Simulation summary

According to r2SCAN on r2SCAN+rVV10 geometries, a surface Cu atom (bonded to 9 Cu, and to N of the adsorbate; 0.3 Å above the adsorbate-free surface's top heavy atom; Cu-Cu 2.52 to 2.71 Å, Cu-adsorbate N 2.34 Å) beside intact adsorbed W(NtBu)2(NMe2)2 on clean Cu(111) surface (adsorption density 0.67 nm⁻²) has a Bader charge of Cu (ground state) of 0.09 e and a Bader charge of Cu (with the core hole, counting its charge) of 0.59 e.